r2SCAN+rVV10 gives the (011) surface of GaTlI4 (P2_1/c) a specific surface energy of 0.12 J m-2.
r2SCAN+U gives the (221) surface of WO2 (P4_2/mnm) a specific surface energy of 1.73 J m-2.